Computed values

Ba$_{3}$ZrSn$_{2}$O$_{9}$ (space group P-3m1) by LAK (remark: doubtful: it includes the strain energy of another functional's geometry) → ΔE$_{mix}$ vs. Pm-3m BaSnO$_{3}$ and Pm-3m BaZrO$_{3}$ -17.67 meV per atom